Calculated properties

bare monoclinic HfO2(-111) by r2SCAN on r2SCAN+rVV10 geometries => local electronic dielectric constant εel (middle of a thin slab, out of plane) 4.6
amorphous In-Ga-Zn oxide (In:Ga:Zn = 2:1:3) by r2SCAN (remark: a learned potential made the glass) => high-frequency dielectric constant 4.30, density 6.06 g/cm³
diamond(111), with one H on each top C atom by r2SCAN on r2SCAN+rVV10 geometries => local electronic dielectric constant εel (middle of a thin slab, out of plane) 6.3
hydroxylated wz-ZnO(0001) (5.6 μ-OH nm⁻²) by r2SCAN on r2SCAN+rVV10 geometries (remark: the slab has an unscreened polarization field) => local electronic dielectric constant εel (middle of a thin slab, out of plane) 4.6
bare GeO2 rutile (110) surface by r2SCAN on r2SCAN+rVV10 geometries => local electronic dielectric constant εel (middle of a thin slab, out of plane) 3.9
amorphous SiO2 with 4.1 F atoms/nm² by r2SCAN on r2SCAN+rVV10 geometries (remark: one small patch, and a learned potential made the glass; the surface is metastable, as it has a lower form) => local electronic dielectric constant εel (middle of a thin slab, out of plane) 2.3